First-principles data

1. ordered Cd0.5Hg0.5Te [No. 160], V(Hg) (q = 0) (site 2 of 2), 32-atom supercell: PBEsol average nearest-neighbor outward relaxation at the defect site -0.265 Å, maximum displacement of a host atom from its unrelaxed position 0.338 Å
2. rock-salt KI (001), 10.8-Å-thick slab: PBE computed E_g (direct) 3.911 eV; vs observed: bulk KI (Fm-3m): band gap 6.17 eV
3. In, (001) slab, approximately 12 Å thick, with Ag on the outermost In sites: PBEsol workfunction 4.16 eV
4. body-centered cubic V (110), 12.6-Å-thick slab: PBE (remark: doubtful: it includes the strain energy of another functional's geometry) E_surf 2.44 J/m²; vs observed: V (bcc, Im-3m): mean surface energy 2.5 J/m²
5. HfGeO4 [I41/a], (001) surface, 10.4 Å film: HSE06@PBE computed E_gap 5.65 eV
6. Al5BN6 [R3], Ge substituting for B, 1 in 4: PBEsol total magnetic moment per cell 0.997 Bohr magnetons, largest local magnetic moment (spin contribution) 0.153 Bohr magnetons
7. ordered Hf0.5Ti0.5N [No. 59], Ge(Ti), 1 in every 8 substituted: PBEsol density of states within about 0.4 eV of the Fermi energy 0.329 states/eV per atom
8. Ni2GeSi [Pmm2], (110) surface, 4.6 Å film: PBE density of states within about 0.2 eV of the Fermi energy 0.405 states/eV per atom